the Bethe-Salpeter equation (on r2SCAN's bands) gives NaLiS (P4/nmm) a BSE-calculated electron–hole binding energy of the lowest-lying spin-singlet exciton of 0.369 eV, a splitting between the lowest singlet and the lowest bright exciton of 0.000 meV, an energy of the first non-dark singlet exciton relative to the lowest singlet of 0.000 meV, a total oscillator strength of the lowest bright exciton of 3.89 per nm³, a polarization-maximized oscillator strength of the lowest bright excitonic transition of 5.8 per nm³ and a singlet–triplet exchange splitting of the lowest exciton of 59.2 meV.
the Bethe-Salpeter equation (on r2SCAN's bands) gives KScO2 (R-3m) (gap: G0W0) a BSE-calculated electron–hole binding energy of the lowest-lying spin-singlet exciton of 0.917 eV, a splitting between the lowest singlet and the lowest bright exciton of 0.000 meV, an energy of the first non-dark singlet exciton relative to the lowest singlet of 0.000 meV, a total oscillator strength of the lowest bright exciton of 1.73 per nm³, a polarization-maximized oscillator strength of the lowest bright excitonic transition of 2.6 per nm³ and a singlet–triplet exchange splitting of the lowest exciton of 176.5 meV.
the Bethe-Salpeter equation (on r2SCAN's bands) predicts that L-Mg2NF (gap: HSE06) has a BSE-calculated electron–hole binding energy of the lowest-lying spin-singlet exciton of 0.368 eV, a splitting between the lowest singlet and the lowest bright exciton of 0.000 meV, a total oscillator strength of the lowest bright exciton of 0.66 per nm³, a polarization-maximized oscillator strength of the lowest bright excitonic transition of 2.0 per nm³ and a singlet–triplet exchange splitting of the lowest exciton of 50.7 meV.
the Bethe-Salpeter equation (on r2SCAN's bands) gives pseudowollastonite-type SrGeO3 (C2/c) (gap: G0W0) a BSE-calculated electron–hole binding energy of the lowest-lying spin-singlet exciton of 0.824 eV, a splitting between the lowest singlet and the lowest bright exciton of 220 meV, an energy of the first non-dark singlet exciton relative to the lowest singlet of 80 meV and a singlet–triplet exchange splitting of the lowest exciton of 204.6 meV.